{"compound": "Ru(10-10) with 1.1 Br per nm² on its terrace", "system": "etch step *Ru + *Br → RuBr(g) (the Ru is an adatom, and takes Br from the terrace), 0.92 nm² cell", "method": "RPBE//r2SCAN+rVV10", "remark": "not checked against measurements; another form of the site takes a further ligand with no barrier; its electronic state is in doubt; r2SCAN+rVV10's magnetism here may be an artefact; the open-shell product is less sure", "ΔE to the separated products [eV]": 5.37}
{"compound": "non-crystalline Y2Si2O7", "system": "reaction Si-O + HF → Si-F + H-O of one molecule with one Si-O bond, reacted configuration for one typical 1.64 Å bond, starting first shell of attacked Si: 4 O, of departing O: 2 Si, starting angle at O 134°", "method": "r2SCAN+rVV10", "remark": "a learned potential made the glass", "distance of the departing oxygen atom from the attacked silicon atom [Å]": 3.06, "distance from the molecule-derived F to the attacked Si site [Å]": 1.61, "internuclear distance r from the transferred H to the F of the attacking molecule [Å]": 2.29, "separation between the departing oxygen and the hydrogen being transferred [Å]": 0.98}
{"compound": "hydroxylated monoclinic HfO2(-111) with 2.3 terminal OH, 2.3 bridging OH and 2.3 H2O per nm²", "system": "reaction O-H* + GaMe3 → O-GaMe2* + CH4 (first ligand exchange), 1.31 nm² surface cell", "method": "ωB97M-V//r2SCAN+rVV10", "remark": "r2SCAN+rVV10 missed its lab check on barriers; other bonds change too", "activation energy with respect to the adsorbed reactant [eV]": 0.85, "overall energy barrier including desorption (largest rise from any state to a later one) [eV]": 0.85}
{"compound": "wurtzite aluminium nitride", "system": "defect pair of a substitutional Ti impurity at the Al site and a substitutional Zr impurity at the Al site (Ti_Al–Zr_Al), charge state 0, S = 1, approximately Cs symmetry", "method": "r2SCAN on HSE06 geometries", "remark": "the ground state is unsure", "N↑ − N↓ summed over all Al atoms [electrons]": 0.18, "N↑ − N↓ summed over all N atoms [electrons]": 0.35, "N↑ − N↓ summed over all Ti atoms [electrons]": 1.03, "N↑ − N↓ summed over all Zr atoms [electrons]": 0.43}
{"compound": "RhAl", "space_group": "Pm-3m", "system": "Os migration by the vacancy mechanism, starting from Os on Al's site and a vacancy of Al, whose lowest pair has Os moved to Rh's site", "method": "PBEsol on r2SCAN geometries", "remark": "the same calculation in r2SCAN missed its lab check; an upper bound", "activation energy of diffusion at a fixed vacancy concentration [eV]": 1.88}
{"compound": "reaction 1/4 [Al(N(CH3)2)3]2(g) + Cu(P(CH3)3)Cp(g) → Cu(s) + 1/2 Al(N(CH3)2)2Cp(g) + 1/2 CpH(g) + P(CH3)3(g) + 1/2 CH3NCH2(g)", "method": "optB88-vdW//rev-vdW-DF2", "remark": "this method missed its lab check, putting depositions too far uphill", "reaction energy without zero-point or thermal corrections [eV]": 0.81, "reaction free energy at 200 °C with each gas at 1 bar [eV]": -0.23, "reaction free energy at 300 °C with each gas at 1 bar [eV]": -0.42, "reaction free energy at 400 °C with each gas at 1 bar [eV]": -0.61}
{"compound": "Y-doped polar orthorhombic HfO2 (Pca2₁) with Y on 12.5% of cation sites and charge-compensating vacancies on 3.12% of O sites", "system": "(001)-oriented film at 0% biaxial strain, single Hf28Y4O62 special quasirandom structure, lowest unconstrained polarization-switching path found for 32 formula units", "method": "HSE06 on r2SCAN+rVV10 geometries", "calculated bandgap energy (at the transition state) [eV]": 5.6}
{"compound": "gaseous SiBr(NMe2)2", "system": "name: bromobis(dimethylamido)silicon", "method": "G0W0@ωB97X-D3(BJ)//ωB97X-D3(BJ)", "remark": "not checked against measurements", "binding energy of occupied level 7 counted down from the HOMO, degenerate levels counted once [eV]": 11.0, "binding energy of occupied level 8 counted down from the HOMO, degenerate levels counted once [eV]": 12.1, "binding energy of occupied level 9 counted down from the HOMO, degenerate levels counted once [eV]": 12.4, "binding energy of occupied level 10 counted down from the HOMO, degenerate levels counted once [eV]": 12.6, "binding energy of occupied level 11 counted down from the HOMO, degenerate levels counted once [eV]": 13.3, "binding energy of occupied level 12 counted down from the HOMO, degenerate levels counted once [eV]": 14.1}
{"compound": "polar orthorhombic (Pca21) HfO2 with Ba on 3.12% of the cation sites and Ta on 6.25% of the cation sites", "system": "stress-free, one quasi-random Hf29Ta2BaO64 cell", "method": "HSE06", "average low-frequency dielectric constant at constant strain": 22.7, "static k value along the long a-axis at fixed strain": 19.9, "strain-clamped static dielectric constant ε_bb": 25.2, "ε_c at fixed strain (static, polar axis)": 22.9}
{"compound": "step Hf(N(CH3)2)4(NH3)* -> Hf(N(CH3)2)4* + NH3* on the Hf/N-terminated HfN(100) slab", "method": "RPBE//rev-vdW-DF2", "activation barrier relative to the adsorbed reactant [eV]": 0.20}
{"compound": "CF3C(O)O(a) → CF3CO(a) + O(a) on the Rh(100) facet", "method": "harmonic transition-state theory on r2SCAN+rVV10//rev-vdW-DF2", "remark": "the same calculation in rev-vdW-DF2 missed its lab check on barriers", "log10 of the forward rate constant in s⁻¹ at 200 °C": 5.3, "log10 of the forward rate constant in s⁻¹ at 300 °C": 6.5, "log10 of the forward rate constant in s⁻¹ at 400 °C": 7.3, "lg(k_rev/s⁻¹) at 300 °C, site-normalised, unit coverages": 2.2}
{"compound": "formation of SiH2CH3* and H* from SiH3CH3* on the Co/Si-terminated CoSi(100) slab with Cl preadsorbed at an areal density of 8.5 nm⁻²", "system": "surface cell area 1.17 nm²", "method": "r2SCAN+rVV10//rev-vdW-DF2", "remark": "not checked against measurements; the surface itself rearranges; the layer rearranges into a higher form than its reference, and a lower one may exist; the slab's lower magnetic state isn't used", "Δ_rE for separately adsorbed species [eV]": 0.05}